formula, case, method, remark, bond distance R(O–Si) [Å], O–Zr bond length to the adsorbate [Å], acceptor···H separation in the H bond accepted from N–H [Å]
(0001) surface of β-Si₃N₄ with OH and NH coverages of 6.0 and 6.0 nm⁻², "surface O atom (bonded to Si, and to Zr of the adsorbate; accepting an H bond from N; 0.1 Å above the adsorbate-free surface's top heavy atom) beside reacted Zr(NEtMe)4 (turned into C12H33N4Zr (with H from the slab, on O)), at a coverage of 0.67/nm²", r2SCAN+rVV10, "the surface is metastable, as it has a lower form; other products may be lower", 1.60, 2.23, 1.88